15R-silicon carbide [R3m, #160], neutral vacancy on the carbon sublattice (site 2 of 5), supercell size: 40 atoms by PBEsol -> mean radial shift ⟨Δr⟩ of the defect's first neighbours (negative if inward) 0.033 Å, largest displacement of a host atom 0.061 Å